zinc-blende GaSb (space group F-43m), Be on Ga's site next to a vacancy of Sb / HSE06 hybrid DFT (remark: v_Sb can rearrange into a lower defect) / binding energy (positive if they attract) (Fermi level at the valence band's top) 0.62 eV / binding energy (positive if they attract) (Fermi level at mid-gap) 0.40 eV / binding energy (positive if they attract) (between neutral defects) 0.91 eV